Simulation summary

compound  system  theory  energy of zero-point vibrations [eV]
gaseous SnMe3(NC4H8)  name: trimethyl(pyrrolidino)tin  ωB97X-D3(BJ)  6.203